First-principles data

NbSe2 (space group #194), 2D form, 5-layer by PBE+D3(BJ) -> N(E) within ~0.2 eV of EF 0.873 states/eV per atom
(010) PbCrO4 surface (space group #65), thickness t = 6.7 Å by PBEsol -> N(E) within ~0.2 eV of EF 0.430 states/eV per atom, spin polarization near the Fermi level 81.91 %, largest atomic spin magnetic moment 1.844 μ_B
(001) C49 ZrSi2 surface, thickness t = 3.7 Å by PBE -> N(E) within ~0.2 eV of EF 0.562 states/eV per atom
ZrCl (space group R-3m) by r2SCAN (remark: doubtful) -> N(E) within ~0.2 eV of EF 0.212 states/eV per atom
PtCu4, (001) slab, approximately 13 Å thick, {110} in cubic notation, with nickel replacing the outermost copper by PBE -> N(E) within ~0.2 eV of EF 0.996 states/eV per atom, spin polarization near the Fermi level -55.71 %, largest atomic spin magnetic moment 0.609 μ_B
(110) L21 ScAu2In surface, thickness t = 7.1 Å by r2SCAN (remark: doubtful) -> N(E) within ~0.2 eV of EF 0.608 states/eV per atom
NbC, (001) slab, ~11 Å thick, outermost Nb replaced by Ti by PBE -> N(E) within ~0.2 eV of EF 0.419 states/eV per atom
TiRh (space group P-6m2) by PBEsol -> N(E) within ~0.2 eV of EF 1.454 states/eV per atom, mean Fermi velocity ⟨vF⟩ 2.664 10⁵ m/s
TiN, (110) film, about 9 Å thick, with Ta for the outermost Ti by revPBE -> N(E) within ~0.2 eV of EF 0.449 states/eV per atom, spin polarization near the Fermi level 6.25 %, largest atomic spin magnetic moment 0.165 μ_B
α-Hf by PBE -> N(E) within ~0.2 eV of EF 0.794 states/eV per atom, mean Fermi velocity ⟨vF⟩ 3.986 10⁵ m/s
LaScTe, (100) slab, roughly 9 angstroms thick, using the ordered phase's crystallographic axes, outermost scandium atoms replaced by tantalum by PBE -> N(E) within ~0.2 eV of EF 1.046 states/eV per atom
(010) Nb2TiC3 surface (space group #71), thickness t = 4.4 Å by PBE -> N(E) within ~0.2 eV of EF 0.432 states/eV per atom
FeB (space group Cmcm), (001) surface, 5.9 Å film by LDA -> N(E) within ~0.2 eV of EF 0.860 states/eV per atom, spin polarization near the Fermi level -56.83 %, largest atomic spin magnetic moment 1.532 μ_B
LiPt (space group P-6m2), (11-20) surface, 5.5 Å film by PBE (remark: doubtful) -> N(E) within ~0.2 eV of EF 0.294 states/eV per atom
TaMoC2 (space group #187) by PBE -> N(E) within ~0.2 eV of EF 0.511 states/eV per atom, mean Fermi velocity ⟨vF⟩ 3.625 10⁵ m/s
CuBi2 (space group I4/mcm), (101) surface, 11.0 Å film by PBEsol (remark: doubtful) -> N(E) within ~0.2 eV of EF 0.463 states/eV per atom
(10-10) TaNb5N6 surface (space group #189), thickness t = 8.9 Å by PBE -> N(E) within ~0.2 eV of EF 0.574 states/eV per atom
Ni3In2Bi2 (space group C2/m) by PBEsol -> N(E) within ~0.2 eV of EF 0.494 states/eV per atom
VSnSe4 (space group P2/m) by LDA -> N(E) within ~0.2 eV of EF 0.643 states/eV per atom, spin polarization near the Fermi level 52.47 %, largest atomic spin magnetic moment 0.854 μ_B
MgO, (001) slab, ~8 Å thick, outermost O replaced by Te by PBE -> N(E) within ~0.2 eV of EF 0.295 states/eV per atom
FeNiB2, (010) slab, slab thickness of about 7 Å, surface indexed in the ordered cell by PBEsol -> N(E) within ~0.2 eV of EF 0.592 states/eV per atom, spin polarization near the Fermi level -23.67 %, largest atomic spin magnetic moment 1.902 μ_B
CuO (space group P42/mmc) by PBE+D3(BJ) -> N(E) within ~0.2 eV of EF 0.530 states/eV per atom, mean Fermi velocity ⟨vF⟩ 3.127 10⁵ m/s
TaTiSi2, (100) slab, roughly 7 angstroms thick, using the ordered phase's crystallographic axes, outermost titanium atoms replaced by niobium by PBE -> N(E) within ~0.2 eV of EF 0.750 states/eV per atom
(100) HfTiGe2Si2 surface (space group #5), thickness t = 8.7 Å by PBEsol -> N(E) within ~0.2 eV of EF 0.460 states/eV per atom